Relaxed structures from a DFT study of these cases:
- MoCl5 adsorbed on a full inhibitor layer of acetic acid (bound by AcOH + OH* → C2H3O2* + H2O; 3.4 per nm²) on amorphous WO3 with 4.1 OH per nm² (a model of tungsten's native oxide)
- the reaction MoCl5 → MoCl4* + Cl* at a full inhibitor layer of acetic acid (bound by AcOH + OH* → C2H3O2* + H2O; 3.4 per nm²) on amorphous WO3 with 4.1 OH per nm² (a model of tungsten's native oxide)
- the reaction O-H* + MoCl5 → O-MoCl4* + HCl at a full inhibitor layer of acetic acid (bound by AcOH + OH* → C2H3O2* + H2O; 3.4 per nm²) on amorphous WO3 with 4.1 OH per nm² (a model of tungsten's native oxide)
- the reaction [C2H3O2]* + MoCl5 → Cl* + [C2H3O2]MoCl4 at a full inhibitor layer of acetic acid (bound by AcOH + OH* → C2H3O2* + H2O; 3.4 per nm²) on amorphous WO3 with 4.1 OH per nm² (a model of tungsten's native oxide)
- MoCl5 adsorbed on a full inhibitor layer of acetic acid (bound by AcOH + OH* → C2H3O2* + H2O; 3.4 per nm²), less one molecule per cell, on amorphous WO3 with 4.1 OH per nm² (a model of tungsten's native oxide)
- the reaction MoCl5 → MoCl4* + Cl* at a full inhibitor layer of acetic acid (bound by AcOH + OH* → C2H3O2* + H2O; 3.4 per nm²), less one molecule per cell, on amorphous WO3 with 4.1 OH per nm² (a model of tungsten's native oxide)
- the reaction [C2H3O2]* + MoCl5 → Cl* + [C2H3O2]MoCl4 at a full inhibitor layer of acetic acid (bound by AcOH + OH* → C2H3O2* + H2O; 3.4 per nm²), less one molecule per cell, on amorphous WO3 with 4.1 OH per nm² (a model of tungsten's native oxide)
- the reaction O-H* + MoCl5 → O-MoCl4* + HCl at a full inhibitor layer of acetic acid (bound by AcOH + OH* → C2H3O2* + H2O; 3.4 per nm²), less one molecule per cell, on amorphous WO3 with 4.1 OH per nm² (a model of tungsten's native oxide)

They can include metastable forms and reference structures, such as a clean host or a free molecule. Learned potentials proposed many of the starting structures, and made any amorphous part.

A slab (C10Cl5H16MoO80W24, net moment 1 μB), relaxed in r2SCAN+rVV10 with the first 41 atoms held:
136
Lattice="13 0 0 -6.5 11.2583 0 0 0 30" pbc="T T F"
O 9.265 6.312 6
O 4.03 7.802 6.834
O 5.083 1.396 6.901
O 6.802 7.093 6.995
W 8.525 6.497 7.505
O 9.619 2.319 7.848
W 5.19 7.299 7.954
O -4.59 11.031 8.09
O 8.461 4.839 8.161
O -3.351 7.589 8.39
W 5.209 1.922 8.495
O -0.436 8.037 8.541
O 4.078 3.421 8.591
O 6.772 2.964 8.651
O 0 2.267 8.779
O 4.562 5.848 8.786
O 1.914 5.646 9.039
W 8.707 3.062 9.056
O 5.324 8.605 9.173
O 6.236 0.538 9.312
O -2.498 9.727 9.434
O 3.776 1.086 9.534
O 7.17 6.813 9.628
W -1.751 8.041 9.59
W 3.143 4.679 9.686
W -3.952 10.958 9.659
O -5.116 9.355 10.006
O -2.032 6.262 10.066
O 8.383 1.628 10.191
O 9.856 3.882 10.182
O 2.038 3.284 10.321
W 0.402 2.379 10.408
O 1.269 0.734 10.642
W 6.707 8.163 10.662
O -0.513 4.042 10.75
W 7.045 0.512 11.014
O 11.819 1.503 11.228
O 2.555 7.682 11.188
O 1.342 10.29 11.179
O 3.686 5.254 11.291
O -0.996 8.367 11.286
O 5.703 9.822 11.319
W -1.937 4.935 11.449
O 5.266 7.304 11.641
O 5.378 0.158 11.74
O -3.487 10.356 11.769
O 9.268 5.772 12.004
O 7.758 7.876 12.203
W 5.112 11.227 12.212
W 3.574 7.038 12.376
O 3.216 1.664 12.507
O 7.234 1.681 12.502
O -1.006 6.109 12.457
O 3.463 10.957 12.689
O 10.601 3.746 12.78
W 3.865 0.156 12.924
O 0.577 2.758 12.865
W -0.719 8.142 13.135
O 0.998 8.632 13.3
O 2.303 5.977 13.448
W 8.775 6.803 13.381
O -2.677 7.681 13.474
O 3.557 8.409 13.608
O -1.339 9.679 13.647
O 6.066 11.226 13.685
O 4.601 5.798 13.985
O 7.234 5.885 14.012
O 5.265 0.96 14.187
W 6.791 1.883 14.338
O 6.129 3.497 14.348
O 1.387 11.228 14.34
O 2.673 3.346 14.4
O 8.635 2.827 14.458
W 2.341 9.741 14.459
O -3.743 10.921 14.489
W 0.71 3.149 14.561
O 9.636 5.418 14.56
W 10.167 3.68 14.703
O 10.905 1.781 14.806
O -0.886 4.018 14.789
W 3.014 5.069 14.946
O -0.459 7.146 14.866
O 8.243 8.178 14.88
W 6.006 5.504 15.342
O 3.887 10.438 15.367
O 0.424 1.678 15.517
O 1.257 4.741 15.646
W -4.7 9.819 15.589
W 11.715 0.441 15.724
O 1.652 9.019 15.835
O 4.422 4.566 16.034
O 5.853 7.003 16.129
C -0.591 7.263 16.127
H -1.385 9.238 16.12
O 6.627 10.367 16.061
O 7.007 1.609 16.197
O 2.869 6.637 16.193
H 0.413 5.632 16.333
O 10.18 3.766 16.586
O 7.062 4.632 16.647
C -1.322 8.362 16.756
O -0.114 6.356 16.884
H -2.324 7.982 16.973
O 5.651 0.089 17.115
C 6.718 0.634 17.12
O -3.869 9.695 17.058
O 11.372 0.861 17.329
O -3.148 5.809 17.424
H 8.741 0.136 17.521
C 2.877 6.573 17.493
C 10.229 4.683 17.608
H -0.872 8.625 17.711
H 3.62 8.55 17.682
C 7.258 4.597 18.011
O 2.789 5.462 18.038
C 7.84 0.412 18.072
C 2.985 7.856 18.23
H 7.288 6.696 18.327
H 1.984 8.292 18.281
Cl 1.187 2.919 18.509
O 7.784 3.638 18.497
H 8.057 1.352 18.58
H 5.727 5.936 18.637
H -1.13 4.038 18.743
C 6.806 5.811 18.745
H 1.076 10.895 18.787
C -2.217 4.11 18.856
H 10.406 3.1 19.006
Cl 4.355 3.212 19.019
H 3.346 7.68 19.24
H -2.448 4.756 19.698
Mo 2.519 4.309 19.84
H 7.048 5.701 19.797
Cl 0.797 5.807 20.151
Cl 3.975 5.741 20.97
Cl 2.085 3.114 21.68

A slab (C10Cl5H16MoO80W24, net moment 1 μB), relaxed in r2SCAN+rVV10 with the first 41 atoms held:
136
Lattice="13 0 0 -6.5 11.2583 0 0 0 30" pbc="T T F"
O 9.265 6.312 6
O 4.03 7.802 6.834
O 5.083 1.396 6.901
O 6.802 7.093 6.995
W 8.525 6.497 7.505
O 9.619 2.319 7.848
W 5.19 7.299 7.954
O -4.59 11.031 8.09
O 8.461 4.839 8.161
O -3.351 7.589 8.39
W 5.209 1.922 8.495
O -0.436 8.037 8.541
O 4.078 3.421 8.591
O 6.772 2.964 8.651
O 0 2.267 8.779
O 4.562 5.848 8.786
O 1.914 5.646 9.039
W 8.707 3.062 9.056
O 5.324 8.605 9.173
O 6.236 0.538 9.312
O -2.498 9.727 9.434
O 3.776 1.086 9.534
O 7.17 6.813 9.628
W -1.751 8.041 9.59
W 3.143 4.679 9.686
W -3.952 10.958 9.659
O -5.116 9.355 10.006
O -2.032 6.262 10.066
O 8.383 1.628 10.191
O 9.856 3.882 10.182
O 2.038 3.284 10.321
W 0.402 2.379 10.408
O 1.269 0.734 10.642
W 6.707 8.163 10.662
O -0.513 4.042 10.75
W 7.045 0.512 11.014
O 11.819 1.503 11.228
O 2.555 7.682 11.188
O 1.342 10.29 11.179
O 3.686 5.254 11.291
O -0.996 8.367 11.286
O 5.703 9.823 11.319
W -1.937 4.935 11.449
O 5.266 7.305 11.641
O 5.378 0.158 11.741
O -3.487 10.356 11.77
O 9.268 5.771 12.003
O 7.758 7.875 12.201
W 5.115 11.227 12.213
W 3.573 7.038 12.376
O 3.215 1.662 12.509
O 7.235 1.68 12.502
O -1.006 6.109 12.458
O 3.465 10.956 12.691
O 10.602 3.747 12.78
W 3.865 0.155 12.924
O 0.573 2.758 12.866
W -0.72 8.142 13.135
O 0.998 8.631 13.304
O 2.3 5.977 13.448
W 8.775 6.802 13.38
O -2.678 7.681 13.473
O 3.557 8.408 13.608
O -1.34 9.679 13.646
O 6.069 11.225 13.685
O 4.599 5.796 13.981
O 7.231 5.886 14.009
O 5.266 0.96 14.188
W 6.792 1.882 14.338
O 6.132 3.497 14.345
O 1.388 11.227 14.342
O 2.67 3.344 14.397
O 8.638 2.824 14.457
W 2.345 9.741 14.461
O -3.741 10.919 14.49
W 0.708 3.15 14.561
O 9.633 5.417 14.559
W 10.168 3.679 14.703
O 10.909 1.782 14.802
O -0.886 4.022 14.79
W 3.013 5.067 14.942
O -0.465 7.148 14.869
O 8.239 8.178 14.878
W 6.005 5.503 15.34
O 3.89 10.439 15.367
O 0.426 1.679 15.519
O 1.256 4.74 15.646
W -4.699 9.817 15.59
W 11.718 0.443 15.723
O 1.657 9.019 15.837
O 4.423 4.561 16.028
O 5.846 7.002 16.126
C -0.58 7.273 16.131
H -1.384 9.245 16.115
O 6.63 10.369 16.063
O 7.008 1.614 16.198
O 2.87 6.633 16.191
H 0.416 5.638 16.335
O 10.18 3.764 16.585
O 7.066 4.639 16.644
C -1.292 8.382 16.766
O -0.101 6.366 16.888
H -2.282 8.005 17.035
O 5.643 0.106 17.123
C 6.713 0.645 17.125
O -3.867 9.685 17.058
O 11.374 0.866 17.327
O -3.121 5.812 17.423
H 8.737 0.15 17.528
C 2.883 6.565 17.491
C 10.251 4.684 17.605
H 3.619 8.544 17.686
H -0.801 8.669 17.693
C 7.272 4.611 18.007
O 2.8 5.452 18.032
C 7.834 0.42 18.078
C 2.988 7.846 18.233
H 7.313 6.713 18.309
H 1.985 8.277 18.288
Cl 1.221 2.89 18.512
O 7.792 3.65 18.495
H 8.046 1.358 18.591
H 5.754 5.959 18.642
H -1.114 3.946 18.695
C 6.833 5.832 18.737
C -2.186 4.105 18.845
H 1.071 10.9 18.789
H 10.368 3.13 19.035
Cl 4.389 3.208 19.01
H 3.353 7.666 19.241
H -2.339 4.784 19.679
Mo 2.549 4.291 19.835
H 7.087 5.727 19.787
Cl 0.812 5.768 20.156
Cl 3.993 5.735 20.967
Cl 2.14 3.085 21.677

A slab (C10H16O80W24), relaxed in r2SCAN+rVV10 with the first 41 atoms held:
130
Lattice="13 0 0 -6.5 11.2583 0 0 0 27.5" pbc="T T F"
O 9.265 6.312 6
O 4.03 7.802 6.834
O 5.083 1.396 6.901
O 6.802 7.093 6.995
W 8.525 6.497 7.505
O 9.619 2.319 7.848
W 5.19 7.299 7.954
O -4.59 11.031 8.09
O 8.461 4.839 8.161
O -3.351 7.589 8.39
W 5.209 1.922 8.495
O -0.436 8.037 8.541
O 4.078 3.421 8.591
O 6.772 2.964 8.651
O 0 2.267 8.779
O 4.562 5.848 8.786
O 1.914 5.646 9.039
W 8.707 3.062 9.056
O 5.324 8.605 9.173
O 6.236 0.538 9.312
O -2.498 9.727 9.434
O 3.776 1.086 9.534
O 7.17 6.813 9.628
W -1.751 8.041 9.59
W 3.143 4.679 9.686
W -3.952 10.958 9.659
O -5.116 9.355 10.006
O -2.032 6.262 10.066
O 8.383 1.628 10.191
O 9.856 3.882 10.182
O 2.038 3.284 10.321
W 0.402 2.379 10.407
O 1.269 0.734 10.642
W 6.707 8.163 10.662
O -0.513 4.042 10.75
W 7.045 0.512 11.014
O 11.819 1.503 11.228
O 2.555 7.682 11.188
O 1.342 10.29 11.179
O 3.686 5.254 11.291
O -0.996 8.367 11.286
O 5.705 9.823 11.319
W -1.937 4.935 11.448
O 5.264 7.303 11.641
O 5.38 0.159 11.743
O -3.486 10.365 11.77
O 9.265 5.771 12.004
O 7.752 7.872 12.208
W 5.116 11.228 12.212
W 3.571 7.037 12.378
O 3.223 1.672 12.523
O 7.228 1.692 12.497
O -1.006 6.109 12.456
O 3.465 10.961 12.683
O 10.599 3.744 12.772
W 3.868 0.159 12.929
O 0.576 2.746 12.864
W -0.717 8.141 13.135
O 1.001 8.641 13.29
W 8.777 6.801 13.382
O 2.304 5.995 13.462
O -2.677 7.683 13.466
O 3.563 8.417 13.601
O -1.34 9.676 13.648
O 6.069 11.23 13.686
O 4.606 5.807 14.017
O 7.251 5.872 14.038
O 5.275 0.953 14.192
W 6.799 1.883 14.333
O 1.395 11.24 14.328
O 8.639 2.834 14.446
O 2.644 3.386 14.429
O 6.121 3.491 14.358
W 2.339 9.744 14.445
O -3.746 10.923 14.489
W 0.717 3.147 14.559
O 9.655 5.426 14.559
W 10.175 3.685 14.697
O 10.909 1.782 14.798
O -0.886 4.024 14.778
O -0.445 7.145 14.856
O 8.255 8.176 14.89
W 2.981 5.135 15.006
W 5.995 5.489 15.344
O 3.884 10.442 15.362
O 0.432 1.683 15.535
W -4.702 9.821 15.589
W 11.715 0.441 15.714
O 1.229 4.725 15.704
O 1.64 9.034 15.821
O 4.389 4.574 16.061
C -0.61 7.254 16.118
H -1.43 9.218 16.087
O 6.619 10.358 16.052
O 7.025 1.611 16.198
O 2.833 6.648 16.185
O 5.896 6.974 16.168
H 0.427 5.624 16.342
O 10.17 3.763 16.576
O 6.999 4.556 16.672
C -1.386 8.338 16.72
O -0.133 6.361 16.883
H -2.391 7.94 16.885
O 5.756 0.037 17.147
C 6.803 0.619 17.116
O -3.876 9.723 17.064
O 11.383 0.862 17.325
H 8.832 0.103 17.444
H 4.104 8.484 17.414
O -3.173 5.789 17.454
C 2.934 6.698 17.543
C 10.276 4.686 17.589
H -0.985 8.604 17.695
C 7.966 0.425 18.026
C 7.046 4.363 18.02
H 2.469 8.698 18.029
C 3.34 8.042 18.053
O 2.71 5.73 18.221
H 8.23 1.383 18.476
O 7.898 3.664 18.498
H -0.969 3.926 18.473
H 4.997 4.727 18.484
H 6.027 6.144 18.567
C -2.001 4.134 18.763
C 5.985 5.076 18.791
H 1.228 10.945 18.787
H 10.545 3.187 19.052
H 3.691 7.943 19.077
H -2.019 4.847 19.582
H 6.132 4.903 19.852

A slab (C10Cl5H16MoO80W24, net moment 1 μB), relaxed in r2SCAN+rVV10 with the first 41 atoms held:
136
Lattice="13 0 0 -6.5 11.2583 0 0 0 30" pbc="T T F"
O 9.265 6.312 6
O 4.03 7.802 6.834
O 5.083 1.396 6.901
O 6.802 7.093 6.995
W 8.525 6.497 7.505
O 9.619 2.319 7.848
W 5.19 7.299 7.954
O -4.59 11.031 8.09
O 8.461 4.839 8.161
O -3.351 7.589 8.39
W 5.209 1.922 8.495
O -0.436 8.037 8.541
O 4.078 3.421 8.591
O 6.772 2.964 8.651
O 0 2.267 8.779
O 4.562 5.848 8.786
O 1.914 5.646 9.039
W 8.707 3.062 9.056
O 5.324 8.605 9.173
O 6.236 0.538 9.312
O -2.498 9.727 9.434
O 3.776 1.086 9.534
O 7.17 6.813 9.628
W -1.751 8.041 9.59
W 3.143 4.679 9.686
W -3.952 10.958 9.659
O -5.116 9.355 10.006
O -2.032 6.262 10.066
O 8.383 1.628 10.191
O 9.856 3.882 10.182
O 2.038 3.284 10.321
W 0.402 2.379 10.408
O 1.269 0.734 10.642
W 6.707 8.163 10.662
O -0.513 4.042 10.75
W 7.045 0.512 11.014
O 11.819 1.503 11.228
O 2.555 7.682 11.188
O 1.342 10.29 11.179
O 3.686 5.254 11.291
O -0.996 8.367 11.286
O 5.654 9.805 11.243
W -1.938 4.942 11.414
O 5.289 7.279 11.649
O 5.376 0.222 11.763
O -3.481 10.417 11.77
O 9.242 5.736 12.028
O 7.768 7.899 12.208
W 5.128 11.205 12.175
W 3.594 7.022 12.346
O -1.023 6.102 12.443
O 7.292 1.679 12.524
O 3.465 10.986 12.645
O 3.201 1.669 12.777
O 10.529 3.708 12.758
O 0.612 2.623 12.939
W 3.884 0.126 12.984
W -0.71 8.122 13.14
O 1.003 8.645 13.264
W 8.717 6.785 13.374
O 2.259 6.114 13.514
O -2.709 7.62 13.506
O 3.629 8.443 13.541
O -1.357 9.657 13.62
O 6.088 11.061 13.636
O 4.509 5.77 14.035
O 7.133 5.907 13.982
O 5.337 0.935 14.214
O 1.397 11.206 14.277
W 6.878 1.79 14.371
O 6.254 3.443 14.434
W 2.413 9.763 14.362
O -0.809 4.324 14.534
O -3.658 10.749 14.527
O 8.852 2.623 14.625
W 0.404 2.947 14.633
W 10.266 3.697 14.626
O 9.548 5.347 14.626
O 11.469 1.976 14.725
O -0.447 7.206 14.867
O 8.207 8.124 14.903
O 2.01 3.85 15.01
W 2.922 5.482 15.133
O 3.934 10.599 15.228
O 0.664 1.299 15.448
W 6.011 5.34 15.379
W 11.925 0.349 15.712
W -4.629 9.72 15.669
O 1.806 9.023 15.764
C 0.091 6.789 15.949
O 4.31 4.619 16.045
O 1.086 6.024 15.968
O 7.049 1.429 16.231
O 3.35 7.041 16.156
O 6.634 10.181 16.165
O 5.981 6.801 16.255
O 10.626 3.749 16.576
O 7.237 4.509 16.55
O -0.397 10.691 16.643
O -0.179 3.355 16.786
Cl 3.535 1.547 16.936
H 9.001 6.412 16.931
C 6.754 0.358 17.043
O -3.724 9.418 17.066
H -1.607 6.921 17.194
C -0.554 7.21 17.215
O 11.418 0.837 17.254
C -1.278 3.603 17.295
H -0.535 8.306 17.25
C 3.369 7.168 17.505
H 4.805 8.726 17.483
C 7.947 4.731 17.72
H 3.14 9.257 17.723
C 8.494 6.114 17.85
H 7.676 6.82 18.003
C 3.868 8.485 17.984
H -0.049 6.789 18.081
O 3.003 6.245 18.195
H 8.431 0.611 18.302
C 7.345 0.526 18.397
O 8.087 3.835 18.495
O 1.866 3.701 18.699
H 9.17 6.157 18.7
H 7.003 1.47 18.825
C -1.425 3.741 18.764
Cl 1.254 0.64 18.926
Mo 2.815 2.379 18.991
H 0.577 10.946 19.034
H 10.538 3.888 19.053
H -0.791 4.561 19.113
H 4.003 8.453 19.062
H -1.023 2.833 19.221
Cl 4.93 3.32 19.151
H 2.012 6.316 19.693
Cl 1.068 6.486 20.578
Cl 2.884 2.069 21.26

A slab (C10Cl4H15MoO80W24, net moment 1 μB), relaxed in r2SCAN+rVV10 with the first 41 atoms held:
134
Lattice="13 0 0 -6.5 11.2583 0 0 0 30" pbc="T T F"
O 9.265 6.312 6
O 4.03 7.802 6.834
O 5.083 1.396 6.901
O 6.802 7.093 6.995
W 8.525 6.497 7.505
O 9.619 2.319 7.848
W 5.19 7.299 7.954
O -4.59 11.031 8.09
O 8.461 4.839 8.161
O -3.351 7.589 8.39
W 5.209 1.922 8.495
O -0.436 8.037 8.541
O 4.078 3.421 8.591
O 6.772 2.964 8.651
O 0 2.267 8.779
O 4.562 5.848 8.786
O 1.914 5.646 9.039
W 8.707 3.062 9.056
O 5.324 8.605 9.173
O 6.236 0.538 9.312
O -2.498 9.727 9.434
O 3.776 1.086 9.534
O 7.17 6.813 9.628
W -1.751 8.041 9.59
W 3.143 4.679 9.686
W -3.952 10.958 9.659
O -5.116 9.355 10.006
O -2.032 6.262 10.066
O 8.383 1.628 10.191
O 9.856 3.882 10.182
O 2.038 3.284 10.321
W 0.402 2.379 10.408
O 1.269 0.734 10.642
W 6.707 8.163 10.662
O -0.513 4.042 10.75
W 7.045 0.512 11.014
O 11.819 1.503 11.228
O 2.555 7.682 11.188
O 1.342 10.29 11.179
O 3.686 5.254 11.291
O -0.996 8.367 11.286
O 5.653 9.805 11.242
W -1.937 4.944 11.413
O 5.29 7.279 11.649
O 5.376 0.224 11.763
O -3.481 10.421 11.768
O 9.242 5.735 12.027
O 7.768 7.898 12.207
W 5.126 11.205 12.174
W 3.592 7.021 12.347
O -1.024 6.102 12.447
O 7.293 1.678 12.524
O 3.464 10.988 12.643
O 3.204 1.673 12.777
O 10.532 3.707 12.752
O 0.614 2.627 12.94
W 3.883 0.128 12.983
W -0.72 8.12 13.145
O 0.995 8.632 13.276
W 8.713 6.782 13.374
O 2.265 6.114 13.509
O -2.713 7.62 13.506
O 3.629 8.446 13.539
O -1.36 9.662 13.615
O 6.088 11.06 13.635
O 4.514 5.77 14.039
O 7.135 5.902 13.983
O 5.338 0.932 14.22
O 1.39 11.201 14.28
W 6.879 1.789 14.372
O 6.255 3.441 14.437
W 2.413 9.76 14.362
O -0.811 4.325 14.536
O -3.661 10.749 14.522
O 8.854 2.621 14.61
W 0.41 2.953 14.633
W 10.267 3.695 14.619
O 9.55 5.345 14.623
O 11.467 1.976 14.719
O -0.485 7.236 14.901
O 8.202 8.124 14.899
O 2.011 3.851 15.015
W 2.925 5.493 15.139
O 3.932 10.603 15.222
O 0.664 1.304 15.447
W 6.007 5.336 15.383
W 11.923 0.354 15.705
W -4.634 9.721 15.663
O 1.817 9.02 15.769
O 1.07 6.017 15.928
C 0.096 6.805 15.956
O 4.311 4.618 16.055
O 7.073 1.451 16.232
O 3.336 7.022 16.163
O 6.631 10.185 16.159
O 5.985 6.801 16.251
O 10.614 3.738 16.573
O 7.243 4.512 16.555
O -0.326 10.715 16.737
O -0.191 3.349 16.789
Cl 3.546 1.503 16.93
H 9.05 6.388 16.89
C 6.858 0.384 17.07
O -3.734 9.418 17.063
O 11.41 0.838 17.248
C -1.294 3.584 17.293
H -1.532 6.966 17.294
C -0.475 7.237 17.256
H -0.433 8.331 17.292
H 4.874 8.701 17.328
C 3.308 7.269 17.527
C 7.955 4.754 17.715
H 3.274 9.374 17.651
C 8.524 6.132 17.811
H 7.716 6.857 17.926
C 3.957 8.558 17.894
H 0.081 6.8 18.081
H 8.649 0.635 18.163
O 2.794 6.485 18.269
C 7.576 0.558 18.362
O 8.084 3.879 18.517
O 1.93 3.771 18.561
H 9.186 6.19 18.67
H 7.28 1.504 18.817
C -1.45 3.699 18.765
Cl 1.224 0.726 18.927
Mo 2.821 2.432 18.944
H 4.155 8.562 18.963
H 0.868 10.98 19.024
Cl 4.975 3.269 19.127
H 10.505 3.794 19.05
H -0.868 4.554 19.115
H -1.001 2.812 19.216
Cl 2.796 2.257 21.236

A slab (C10H16O80W24), relaxed in r2SCAN+rVV10 with the first 41 atoms held:
130
Lattice="13 0 0 -6.5 11.2583 0 0 0 27.5" pbc="T T F"
O 9.265 6.312 6
O 4.03 7.802 6.834
O 5.083 1.396 6.901
O 6.802 7.093 6.995
W 8.525 6.497 7.505
O 9.619 2.319 7.848
W 5.19 7.299 7.954
O -4.59 11.031 8.09
O 8.461 4.839 8.161
O -3.351 7.589 8.39
W 5.209 1.922 8.495
O -0.436 8.037 8.541
O 4.078 3.421 8.591
O 6.772 2.964 8.651
O 0 2.267 8.779
O 4.562 5.848 8.786
O 1.914 5.646 9.039
W 8.707 3.062 9.056
O 5.324 8.605 9.173
O 6.236 0.538 9.312
O -2.498 9.727 9.434
O 3.776 1.086 9.534
O 7.17 6.813 9.628
W -1.751 8.041 9.59
W 3.143 4.679 9.686
W -3.952 10.958 9.659
O -5.116 9.355 10.006
O -2.032 6.262 10.066
O 8.383 1.628 10.191
O 9.856 3.882 10.182
O 2.038 3.284 10.321
W 0.402 2.379 10.407
O 1.269 0.734 10.642
W 6.707 8.163 10.662
O -0.513 4.042 10.75
W 7.045 0.512 11.014
O 11.819 1.503 11.228
O 2.555 7.682 11.188
O 1.342 10.29 11.179
O 3.686 5.254 11.291
O -0.996 8.367 11.286
O 5.699 9.819 11.312
W -1.935 4.939 11.443
O 5.264 7.298 11.638
O 5.382 0.158 11.746
O -3.486 10.364 11.771
O 9.26 5.771 12
O 7.743 7.875 12.213
W 5.112 11.227 12.203
O -1.005 6.106 12.448
W 3.575 7.041 12.375
O 3.227 1.667 12.534
O 7.23 1.694 12.499
O 3.46 10.964 12.676
O 0.589 2.708 12.828
O 10.589 3.742 12.765
W 3.871 0.151 12.932
W -0.7 8.145 13.147
O 1.021 8.667 13.265
W 8.786 6.808 13.377
O -2.681 7.699 13.435
O 2.309 6.008 13.481
O 3.577 8.421 13.596
O -1.328 9.678 13.661
O 6.066 11.225 13.676
O 4.611 5.807 14.029
O 7.258 5.872 14.047
O 5.276 0.957 14.194
W 6.798 1.883 14.335
O 1.398 11.252 14.329
O 2.626 3.419 14.419
O 6.122 3.495 14.365
W 2.331 9.749 14.425
O 8.639 2.852 14.46
W 0.713 3.132 14.519
O -3.74 10.921 14.494
O 9.671 5.437 14.553
W 10.181 3.69 14.685
O -0.856 4.04 14.729
O 10.918 1.792 14.784
O -0.439 7.157 14.821
O 8.272 8.174 14.903
W 3.005 5.154 15.014
W 6.019 5.487 15.354
O 3.882 10.448 15.353
O 0.441 1.674 15.498
W -4.7 9.823 15.595
W 11.711 0.438 15.699
O 1.243 4.679 15.764
O 1.645 9.034 15.803
O 6.615 10.358 16.039
O 4.397 4.576 16.068
C -0.649 7.194 16.113
H -1.438 9.181 16.105
O 7.023 1.604 16.199
H 0.563 5.413 16.219
O 2.808 6.643 16.195
O 5.907 6.969 16.181
O 10.224 3.78 16.561
H -2.52 7.865 16.639
O 7.011 4.547 16.677
C -1.5 8.255 16.669
O -0.177 6.306 16.835
C 6.801 0.588 17.093
O -3.891 9.744 17.08
O -0.736 11.245 17.09
O 11.391 0.869 17.31
H 8.827 0.086 17.447
H 4.04 8.502 17.429
O -3.24 5.772 17.463
C 10.274 4.698 17.587
C 2.914 6.69 17.561
H -1.258 8.437 17.712
C 7.95 0.394 18.02
C 7.064 4.35 18.028
H 2.397 8.678 18.034
C 3.284 8.044 18.067
O 2.726 5.712 18.232
H 8.199 1.348 18.487
O 7.9 3.625 18.494
H -0.937 4.026 18.473
H 5.033 4.775 18.511
H 6.105 6.163 18.579
C -1.982 4.171 18.759
C 6.033 5.097 18.806
H 1.205 10.9 18.765
H 10.614 3.197 19.032
H 3.633 7.957 19.092
H -2.045 4.871 19.586
H 6.186 4.923 19.867

A slab (C10Cl5H16MoO80W24, net moment 1 μB), relaxed in r2SCAN+rVV10 with the first 41 atoms held:
136
Lattice="13 0 0 -6.5 11.2583 0 0 0 30" pbc="T T F"
O 9.265 6.312 6
O 4.03 7.802 6.834
O 5.083 1.396 6.901
O 6.802 7.093 6.995
W 8.525 6.497 7.505
O 9.619 2.319 7.848
W 5.19 7.299 7.954
O -4.59 11.031 8.09
O 8.461 4.839 8.161
O -3.351 7.589 8.39
W 5.209 1.922 8.495
O -0.436 8.037 8.541
O 4.078 3.421 8.591
O 6.772 2.964 8.651
O 0 2.267 8.779
O 4.562 5.848 8.786
O 1.914 5.646 9.039
W 8.707 3.062 9.056
O 5.324 8.605 9.173
O 6.236 0.538 9.312
O -2.498 9.727 9.434
O 3.776 1.086 9.534
O 7.17 6.813 9.628
W -1.751 8.041 9.59
W 3.143 4.679 9.686
W -3.952 10.958 9.659
O -5.116 9.355 10.006
O -2.032 6.262 10.066
O 8.383 1.628 10.191
O 9.856 3.882 10.182
O 2.038 3.284 10.321
W 0.402 2.379 10.408
O 1.269 0.734 10.642
W 6.707 8.163 10.662
O -0.513 4.042 10.75
W 7.045 0.512 11.014
O 11.819 1.503 11.228
O 2.555 7.682 11.188
O 1.342 10.29 11.179
O 3.686 5.254 11.291
O -0.996 8.367 11.286
O 5.698 9.813 11.299
W -1.933 4.93 11.453
O 5.278 7.293 11.633
O 5.374 0.179 11.761
O -3.465 10.328 11.778
O 9.265 5.769 12.009
O 7.756 7.893 12.216
W 5.097 11.219 12.178
W 3.575 7.037 12.376
O 7.239 1.705 12.491
O -0.997 6.113 12.454
O 3.446 10.963 12.644
O 3.14 1.556 12.697
O 10.622 3.765 12.794
O 0.59 2.833 12.852
W 3.881 0.059 12.99
W -0.685 8.123 13.126
O 1.033 8.615 13.281
W 8.788 6.824 13.364
O -2.672 7.717 13.439
O 2.316 6.005 13.453
O 3.593 8.424 13.585
O -1.272 9.671 13.657
O 6.039 11.247 13.656
O 4.616 5.801 14.002
O 7.277 5.898 14.047
O 5.302 0.959 14.211
W 6.809 1.905 14.323
O 1.43 11.248 14.31
O 8.64 2.905 14.42
O 6.12 3.509 14.382
W 2.357 9.746 14.432
O 2.668 3.401 14.479
W 0.748 3.169 14.554
O 9.692 5.482 14.588
O -3.647 10.668 14.57
W 10.169 3.737 14.738
O -0.893 3.985 14.827
O 10.852 1.787 14.866
O -0.46 7.147 14.854
O -4.708 8.24 14.888
W 2.999 5.171 15.022
W 6.005 5.524 15.35
O 3.932 10.421 15.323
O 0.432 1.651 15.435
W 11.742 0.451 15.64
O 1.214 4.798 15.642
O 1.661 9.047 15.812
W -4.597 9.731 15.84
O 6.755 10.314 15.901
H -1.807 9.018 15.981
O 4.404 4.63 16.09
O 5.881 7.039 16.111
C -0.636 7.252 16.115
O 7.126 1.63 16.184
O 2.85 6.697 16.165
H 0.433 5.654 16.331
O 10.126 3.752 16.607
O 7.021 4.648 16.695
C -1.409 8.334 16.73
O -0.492 11.058 16.804
O -0.14 6.377 16.884
C 6.906 0.567 17.014
O -3.742 11.139 17.07
O 11.549 0.734 17.304
H -2.179 7.876 17.347
H 4.135 8.589 17.275
H -0.759 8.917 17.383
C 2.972 6.804 17.528
O -2.989 5.74 17.607
H 8.872 0.279 17.733
C -2.647 4.595 17.678
Cl -4.562 8.532 17.789
C 3.434 8.15 17.982
H 2.565 8.807 18.049
C 7.881 0.512 18.136
Cl 1.773 2.687 18.062
C 7.094 4.537 18.062
O 2.72 5.873 18.239
H -0.971 3.58 18.464
H 5.111 5.131 18.548
H 6.285 6.446 18.517
Mo 2.991 0.77 18.571
H 7.953 1.494 18.603
O 7.893 3.79 18.553
Cl 4.785 2.188 18.727
C -1.962 3.905 18.795
C 6.137 5.404 18.807
H 1.077 11.015 18.855
H 3.878 8.052 18.97
H 10.481 3.005 19.057
H -1.87 4.572 19.647
Cl -2.204 10.479 19.696
H 6.295 5.277 19.873
Cl 1.37 0.323 20.097
